Simulation summary

HSEsol run on PbCd2ZnSe4 (Cm), (010) surface, 8.5 Å film (remark: doubtful: it includes the strain energy of another functional's geometry) finished: surface energy per unit area = 0.20 J/m²
HISS run on cubic NbCo4Ag (No. 216), neutral O interstitial (O_i), supercell of 24 atoms finished: D(E) averaged from about 0.4 eV below to about 0.4 eV above EF = 0.273 states/eV per atom, DOS spin polarization near EF = 0.90 %, net μ_spin per cell = 24 μ_B, largest single-site spin moment (m_max) = 2.129 μ_B
AM05 run on tetragonal VNi2Zn (No. 123) finished: D(E) averaged from about 0.4 eV below to about 0.4 eV above EF = 0.721 states/eV per atom
optPBE-vdW run on Sc2In3N5 (R3m), (11-20) surface, 7.0 Å film (remark: doubtful: it includes the strain energy of another functional's geometry) finished: surface energy per unit area = 1.58 J/m²
DFT (PBEsol) run on rhombohedral In6Al7 (No. 166) finished: mean atomic volume = 20.8 Å³ per atom
r²SCAN+SOC run on trigonal Ti2TaW2N5 (No. 156), neutral Ta on the W site (Ta_W) (site 2 of 2), supercell size: 40 atoms, reference: pure elements (remark: doubtful: it includes the strain energy of another functional's geometry) finished: E_f = -2.40 eV
DFT (r2SCAN) run on monoclinic Ni7Li4Cu (No. 6) finished: E_f = 0.05 eV atom⁻¹
PET-MAD-S 1.6 (machine-learned potential) run on monoclinic K2Li2HfSe4 (No. 12), neutral vacancy on the Li sublattice (V_Li), supercell size: 27 atoms, reference: pure elements finished: E_f = 2.47 eV